At the DFT (PBEsol) level, the band of the Hf-O stretch of OH bonded to two Hf (the lower in wavenumber of 2 such; one mode per cell) at the reacting site after the step O-H* + HfBr4 → O-HfBr3* + HBr on OH-covered monoclinic HfO2(-111) (2.3 terminal OH nm⁻², 2.3 bridging OH nm⁻²) (slab model with a cell area of 1.3 nm²) (remark: the product may have lower forms) shows a mean length of the stretching bonds of 2.141 Å.